[PBEsol] α-zirconium (P6_3/mmc), neutral C_i center, 36-atom supercell: DOS near EF (about ±0.4 eV) = 1.032 states/eV per atom
[PBE] fcc calcium(110), 13.5 Å slab: electron work function = 2.78 eV [expt.: Ca (Fm-3m): work function = 2.76 eV (mean of literature values)]
[LDA] copper(110), 7.5 Å slab (remark: doubtful): DOS near EF (about ±0.2 eV) = 0.339 states/eV per atom
[r²SCAN+D3(BJ)] Ga (Cmce), (010) surface, 11.5 Å film (remark: doubtful: it includes the strain energy of another functional's geometry): γ_surf = 1.29 J/m2 [expt.: Ga (Cmce): mean surface energy = 0.767 J/m² (283 to 293 K)]
[r²SCAN+D3(BJ)] 10H-lead(II) iodide, two-dimensional (2D) nanosheet, number of layers: 3: IP = 6.54 eV
[PBE] tetragonal Cu2SrO2 (I4_1/amd): mean atomic volume = 15.2 A^3/atom
[PBE] hexagonal manganese bismuth(10-10) (P6_3/mmc), 11.2 Å slab: mean nearest-neighbor separation = 2.824 Å, film thickness measured between the outermost atomic centers = 9.944 Å, smallest interatomic separation = 2.762 Å
[PBEsol] 4H-Ag (P63/mmc), neutral Ag vacancy (site 2 of 2), 36-atom cell (remark: doubtful): DOS near EF (about ±0.4 eV) = 0.295 states/eV per atom
[SCAN] cubic PtZrSi (F-43m) (remark: doubtful: it includes the strain energy of another functional's geometry): formation energy = -1.29 eV atom⁻¹
[r2SCAN] orthorhombic NbTiSi4(110) (F222), 6.2 Å slab: DOS near EF (about ±0.2 eV) = 0.548 states/eV per atom
[PET-OMat-S (machine-learned potential)] L10 FeNi(110) (P4/mmm), 7.0 Å slab: γ_surf = 2.49 J/m2
[PBEsol] trigonal B3N2P (P3m1): C33 = 669.1 GPa, C44 = 180.0 GPa, VRH Poisson's ratio = 0.200, hardness (Vickers, empirical estimate) = 28.62 GPa
[r2SCAN] Hf4TiC2N3 (Cm), neutral Ti-on-Hf antisite (site 3 of 4), 30-atom cell: DOS near EF (about ±0.4 eV) = 0.235 states/eV per atom
[LDA] Ga2AlAs3 (Imm2), (100) surface, 4.0 Å film: calculated lowest direct band-gap energy E_dir = 1.805 eV
[PBEsol] orthorhombic Sn4Pt(001) (Ccce), 12.8 Å slab: mean nearest-neighbor separation = 2.696 Å, film thickness measured between the outermost atomic centers = 11.65 Å, smallest interatomic separation = 2.629 Å
[HSE06] hexagonal NaGeN(11-20) (P6_3mc), 9.3 Å slab: calculated lowest direct band-gap energy E_dir = 1.630 eV
[PBEsol] Cs2SnBr2I4 (Imm2), (110) surface, 6.6 Å film: E_vac − E_CBM = 4.93 eV
[PBE] layered hexagonal aluminum nitride(10-10), 14.3 Å slab: γ_surf = 1.86 J/m2
[PBEsol] orthorhombic AlGaInAs3 (Pmm2): length of lattice vector a = 4.105 Å, cell length b = 12.33 Å, cell length c = 5.802 Å
[PBE+D3(BJ)] alpha-TiNBr (Pmmn), neutral Br vacancy, 24-atom cell (remark: doubtful): M_tot per cell = 0.090 μ_B, largest atomic spin magnetic moment = 0.011 μ_B
[PBE] monoclinic ZrHf2S6 (C2/m), two-dimensional (2D) nanosheet, number of layers: 2: calculated electronic band gap = 1.11 eV
[PET-OMat-S+D3(BJ) (machine-learned potential)] HfSSe (P3m1), Ta substituting for Hf, 1 in 9: energy of substitution = 1.90 eV
[PBE] Hf6NiSb2 (P31m), neutral Hf vacancy (14-fold site), 27-atom cell, from the pure elements: E_form = 2.78 eV
[r²SCAN+rVV10] orthorhombic ZnHgMg2O4(010) (Amm2), 15.9 Å slab: IP = 5.84 eV
[r2SCAN] monoclinic AlGa2In2PAs4 (Cm): mean interatomic distance between gallium and its 4 nearest neighbouring atoms = 2.454 Å, mean interatomic distance between indium and its 4 nearest neighbouring atoms = 2.611 Å
[PBE] NiAs-type titanium(II) sulfide(10-10), 8.3 Å slab: DOS near EF (about ±0.2 eV) = 1.128 states/eV per atom
[HSE06@PBE] orthorhombic indium(I) chloride(001) (Cmcm), 11.2 Å slab: IP = 5.46 eV
[LDA (VWN)] Ca4SnPbO8 (P2/m): effective mass of electrons = 0.41 m₀
[PBEsol+D3(BJ)] orthorhombic ordered Sn0.5Si0.5O2(010) (Cmmm), 6.5 Å slab: IP = 7.57 eV
[PBEsol] tetragonal ZrHfGe2O8 (I-4m2): directionally averaged hole effective mass (harmonic mean) = 2.357 m₀
[B3LYP] AlP (I-4m2), Pb substituting for Al, under -0.8% of biaxial strain in the (001) plane, 6.25% Pb (remark: doubtful): M_tot per cell = 0.500 μ_B, largest atomic spin magnetic moment = 0.046 μ_B
[PBE+D3(BJ)] hexagonal ordered W0.75Mo0.25Se2 (P-6m2), neutral Cu_i center, 36-atom cell, chemical potentials of the pure elements: E_form = 1.96 eV